Computed values

DFT (r2SCAN) predicts that Pb6Pt2SrBa in Amm2, No. 38 (using the BaSrPt2Sn6 cell parameters) has a mean distance to the nearest neighbour of 2.837 Å and a mean distance from the Pb site to its first shell of neighbours of 2.681 Å.
DFT (PBEsol) predicts that InLa2Si2 in C2/m, No. 12 (using the La2CdSi2 cell parameters) has a mean distance to the nearest neighbour of 2.738 Å and a mean distance from the In site to its 3 nearest neighbours of 2.649 Å.
DFT (PBEsol) gives MnTiTa in Imma, No. 74 (using the TaVMn cell parameters) a mean distance to the nearest neighbour of 2.546 Å and a mean distance from the Ti site to its 6 nearest neighbours of 2.437 Å.
DFT (PBEsol) predicts that AlCu4 in R-3m, No. 166 (+1.8% shear deformation between [0001] and [11-20]) has a mean distance to the nearest neighbour of 2.512 Å, a shortest distance from Cu to its first shell of neighbours of 2.495 Å and a longest distance from Cu to its first shell of neighbours of 2.613 Å.
DFT (r2SCAN) gives PbSiAs2 in I-42d, No. 122 (using the CdSiAs2 cell parameters) a mean distance to the nearest neighbour of 2.396 Å and a mean distance from the Pb site to its 4 nearest neighbours of 2.788 Å.
DFT (PBEsol) predicts that FeIr6Cu in P4/mmm (on the lattice of FePt6Cu) has a mean distance to the nearest neighbour of 2.700 Å and a mean distance from the Ir site to its 12 nearest neighbours of 2.719 Å.
r²SCAN+rVV10 predicts that MnGeSe4 in C2/m (on the lattice of MnGeS4) has a mean distance to the nearest neighbour of 2.430 Å and a mean distance from the Se site to its 3 nearest neighbours of 2.452 Å.
hybrid DFT (HSE06) gives tetragonal TiCaO3 perovskite (+2.25% shear deformation between [100] and [001]) a mean distance to the nearest neighbour of 2.039 Å, a shortest distance from Ca to its first shell of neighbours of 2.436 Å and a longest distance from Ca to its first shell of neighbours of 2.708 Å.
DFT (r2SCAN) gives Ga3Zn4CuY2 in P-4m2, No. 115 (+2% equibiaxial strain in (100), other strain components zero) a mean distance to the nearest neighbour of 2.615 Å, a shortest distance from Y to its first shell of neighbours of 3.156 Å and a longest distance from Y to its first shell of neighbours of 3.434 Å.
DFT (PBEsol) gives NbTaMn in P3m1, No. 156 (using the TiTaNb cell parameters) a mean distance to the nearest neighbour of 2.791 Å and a mean distance from the Mn site to its 14 nearest neighbours of 3.010 Å.
DFT (r2SCAN) gives Cd5SnS5Se in Cm (on the lattice of Cd5ZnS5Se) a mean distance to the nearest neighbour of 2.532 Å and a mean distance from the Sn site to its 4 nearest neighbours of 2.731 Å.
DFT (r2SCAN) gives SnNiAu2 in R3m, No. 160 (+3.6% shear deformation between [1-100] and [0001]) a mean distance to the nearest neighbour of 2.571 Å, a shortest distance from Au to its first shell of neighbours of 2.589 Å and a longest distance from Au to its first shell of neighbours of 3.007 Å.
DFT (PBEsol) gives FeKO3 in Pm-3m, No. 221 (magnetic moments in a 120° spiral) a mean distance to the nearest neighbour of 2.046 Å.
hybrid DFT (HSE06) predicts that Cs2GeClBr3 in Immm, No. 71 (-3% equibiaxial strain in (001), other strain components zero) has a mean distance to the nearest neighbour of 2.973 Å, a shortest distance from Cl to its first shell of neighbours of 2.587 Å and a longest distance from Cl to its first shell of neighbours of 2.587 Å.
DFT (PBEsol) gives NpSi2 in C2/c, No. 15 ([010] axis strained by +3.6%, remaining dimensions unchanged) a mean distance to the nearest neighbour of 2.519 Å, a shortest distance from Np to its first shell of neighbours of 2.971 Å and a longest distance from Np to its first shell of neighbours of 3.082 Å.
DFT (r2SCAN) gives Lu5TiZn6 in Immm (on the lattice of Y5TiZn6) a mean distance to the nearest neighbour of 2.971 Å and a mean distance from the Lu site to its 14 nearest neighbours of 3.226 Å.
DFT (r2SCAN) gives AuCd-type PtNb (+2.4% shear deformation between [010] and [001]) a mean distance to the nearest neighbour of 2.783 Å, a shortest distance from Pt to its first shell of neighbours of 2.783 Å and a longest distance from Pt to its first shell of neighbours of 2.941 Å.
HSE06+D3 predicts that SiCl3 in R-3 (+2.25% shear strain between [1-100] and [11-20]) has a mean distance to the nearest neighbour of 2.028 Å, a shortest distance from Cl to its first shell of neighbours of 2.027 Å and a longest distance from Cl to its first shell of neighbours of 2.028 Å.
DFT (PBEsol) predicts that Sn5Cd2Se3Te4 in Imm2 (on the lattice of Sn5Zn2Se3Te4) has a mean distance to the nearest neighbour of 2.921 Å and a mean distance from the Cd site to its 6 nearest neighbours of 2.922 Å.
DFT (r2SCAN) gives Ag5Ti2 in I4/mmm, No. 139 ([100] axis strained by +1.5%, remaining dimensions unchanged) a mean distance to the nearest neighbour of 2.870 Å, a shortest distance from Ag to its first shell of neighbours of 2.899 Å and a longest distance from Ag to its first shell of neighbours of 2.942 Å.
r²SCAN+D3(BJ) predicts that SnTi2Hf2S10 in C2/m, No. 12 (+2.4% equibiaxial strain in (100), other strain components zero) has a mean distance to the nearest neighbour of 2.475 Å, a shortest distance from Ti to its first shell of neighbours of 2.397 Å and a longest distance from Ti to its first shell of neighbours of 2.530 Å.
rVV10 gives CdAsI in P21/m, No. 11 (+3% equibiaxial strain in (001), other strain components zero) a mean distance to the nearest neighbour of 2.731 Å, a shortest distance from Cd to its first shell of neighbours of 2.727 Å and a longest distance from Cd to its first shell of neighbours of 2.869 Å.
DFT (r2SCAN) predicts that Ni4YB in P6/mmm, No. 191 (+1% equibiaxial strain in (0001), other strain components zero) has a mean distance to the nearest neighbour of 2.245 Å, a shortest distance from B to its first shell of neighbours of 2.028 Å and a longest distance from B to its first shell of neighbours of 2.028 Å.
DFT (r2SCAN) predicts that PdO2F in C2221, No. 20 (+3% equibiaxial strain in (010), other strain components zero) has a mean distance to the nearest neighbour of 1.674 Å, a shortest distance from O to its first shell of neighbours of 1.310 Å and a longest distance from O to its first shell of neighbours of 1.310 Å.
hybrid DFT (HSE06) gives Ti3Sr4O10 in I4/mmm, No. 139 (+4.5% shear deformation between [110] and [001]) a mean distance to the nearest neighbour of 2.093 Å, a shortest distance from Ti to its first shell of neighbours of 1.925 Å and a longest distance from Ti to its first shell of neighbours of 1.988 Å.
DFT (PBEsol) gives TiFeSi in P63/mmc (on the lattice of TiFeGe) a mean distance to the nearest neighbour of 2.467 Å and a mean distance from the Si site to its 11 nearest neighbours of 2.615 Å.
DFT (r2SCAN) gives CaAg2CuF8 in I-4 (on the lattice of BaAg2CuF8) a mean distance to the nearest neighbour of 2.038 Å and a mean distance from the Ca site to its 8 nearest neighbours of 2.434 Å.
DFT (r2SCAN) gives Co3Mn in P63/mmc, No. 194 (using the WCo3 cell parameters) a mean distance to the nearest neighbour of 2.508 Å and a mean distance from the Mn site to its 12 nearest neighbours of 2.527 Å.
DFT (PBEsol) predicts that FeMo3Hf2 in R-3m, No. 166 (using the Hf2Mn3Fe cell parameters) has a mean distance to the nearest neighbour of 2.553 Å and a mean distance from the Mo site to its 6 nearest neighbours of 2.422 Å.
DFT (r2SCAN) gives Cu3AgIn5 in I-4m2 (+1.5% shear strain between [001] and [100]) a mean distance to the nearest neighbour of 2.670 Å, a shortest distance from Ag to its first shell of neighbours of 2.678 Å and a longest distance from Ag to its first shell of neighbours of 3.154 Å.
DFT (r2SCAN) predicts that Sr3HfSnO7 in I4mm (on the lattice of Ca3HfSnO7) has a mean distance to the nearest neighbour of 2.122 Å and a mean distance from the Sr site to its first shell of neighbours of 2.748 Å.
hybrid DFT (HSE06) gives TiZrGe2O8 in I-4, No. 82 (+2.4% equibiaxial strain in (001), other strain components zero) a mean distance to the nearest neighbour of 1.843 Å, a shortest distance from Zr to its first shell of neighbours of 2.135 Å and a longest distance from Zr to its first shell of neighbours of 2.302 Å.